Computed values

Within ωB97X-D3(BJ), the ligand-exchange pathway from WH₃Br₂ + BH₃ to WH₄Br + BH₂Br in the gas phase is found to have a r(W–H) for the bond formed in the first product of 1.68 Å, a W–H Mayer bond order in the first product (new bond) of 0.95, a Hirshfeld partial charge on the W atom of the first product of 0.39 e, an interatomic distance R(B-Br) of the newly created bond in the second product of 1.89 Å, a Mayer bond order (MBO) of the newly formed B–Br bond in the second product of 1.34 and a charge on the boron centre in the second product by Hirshfeld partitioning of 0.15 e.

the gas-phase protolysis WH2Cp2 + CH3CH2OH → WH(CH3CH2O)Cp2 + H2 was studied in ωB97X-D3(BJ), where its distance between the W and H atoms of the reacting bond in the first reactant equals 1.70 Å, its MBO(W–H) for the reacting bond in the first reactant equals 0.90, its Hirshfeld partial charge on the W atom of the first reactant equals 0.17 e, its d(H–O) of the reacting bond in the second reactant equals 0.96 Å and its MBO of the reacting H–O bond in reactant 2 equals 0.98.

the reactant complex of the gas-phase abstraction WH2Cp2 + F → WHCp2 + HF (doublet) was studied in ωB97X-D3(BJ), where its d(W–H) for the bond broken by the reaction equals 1.70 Å, its Mayer bond order of the W–H bond broken in the reaction equals 0.90, its F-H bond distance (bond that forms during the reaction) equals 2.38 Å and its Mayer bond index of the F-H bond that the reaction creates equals 0.00.